DFT results

With HSEsol, we obtain for the (112̄0) surface plane of VPdS₂ (P6̄m2, no. 187) (film thickness 9.2 Å) a work function of 4.79 eV.
Calculations on a neutral Ti monovacancy (site 1 of 2) in Ti₃CoS₆ (R3̄, no. 148) (30-atom host supercell) with DFT-r2SCAN yield a mean outward shift of the defect site's first shell of neighbours of -0.021 Å and a largest shift of a host atom of 0.087 Å.
With HISS, we obtain for the (110) surface plane of Pd₅Ni (P4/mmm, no. 123) (film thickness 7.7 Å) (remark: doubtful: it includes the strain energy of another functional's geometry) a surface energy of 1.34 J/m2.
Calculations on Sr₂IrPt₃Ga₄ (P4̄m2, no. 115) with r2SCAN+D3(BJ)+SOC yield a density of states within about 0.4 eV of the Fermi level of 0.393 states/eV per atom.
Calculations on LaPdGeN (P4/nmm) with v2-sregTM yield a density of states within about 0.4 eV of the Fermi level of 0.379 states/eV per atom.
Calculations on substitutional Zn on the Cd site (site 3 of 3) in MgCd₅S₆ (R3, no. 146) (substituted fraction x = 1/20) with DFT-r2SCAN yield a substitution energy of -0.20 eV.
Calculations on HfZr₂PtAuNiAl₃ (Imm2, no. 44) with HSEsol yield a volume of 16.9 Å³/atom.
With DFT-HSE06, we obtain for a neutral Cd-on-Hg antisite in Cd₃HgTe₄ (Pmm2, no. 25) (32-atom host supercell) a calculated widest gap near the Fermi level of 1.166 eV and a calculated gap between filled and empty levels of 1.166 eV. In experiments on Cd0.75Hg0.25Te (alloy, F-43m), the optical gap is 1.03 eV (film, electrodeposited, annealed at 300 C, optical absorption).
Calculations on a neutral Mo monovacancy (site 2 of 2) in VMo₂TaS₈ (Pmm2, no. 25) (relative to the pure elements, supercell of 24 atoms) with HSE06+D3(BJ) (remark: doubtful: it includes the strain energy of another functional's geometry) yield a formation energy of 5.31 eV.
With PBEsol+DMFT, we obtain for the (0001) surface plane of Co₃PtNi₃ (P6₃/m, no. 176) (film thickness 4.1 Å) a largest lasting moment of a d shell in the paramagnet of 1.553 μB, a largest instantaneous moment of a d shell of 1.866 μB and a mass enhancement of the quasiparticles of 4.002.
With DFT-PBEsol, we obtain for CsBaIrH6 (F-43m) a formation energy of -0.53 eV/atom.
Calculations on Ca₂MgS₃ (Immm, no. 71) with DFT-PBEsol yield a formation energy of -1.95 eV/atom.
Calculations on substitutional As on the Te site (5-fold site) in Na₂PtTe₂ (Cmc2₁, no. 36) (substituted fraction x = 1/12) with DFT-HSE06 (remark: doubtful) yield a calculated widest gap near the Fermi level of 0.608 eV.
Calculations on the (100) surface plane of RhGa₃ (P4₂/mnm, no. 136) (film thickness 9.7 Å) with DFT-r2SCAN yield a mean distance to the nearest neighbour of 2.449 Å, a distance between the film's outermost nuclei of 8.251 Å and a shortest distance between two atoms of 2.363 Å.
Calculations on Zr2Co2Al (Immm) with SevenNet-l3i5 (machine-learned potential) yield a volume of 16.2 Å³/atom.
Calculations on a neutral Sr-on-Ba antisite in Ba₄SrSn₃O₁₂ (Im3̄m, no. 229) (40-atom host supercell) with DFT-HSE06 yield a density of states within about 0.4 eV of the Fermi level of 0.639 states/eV per atom.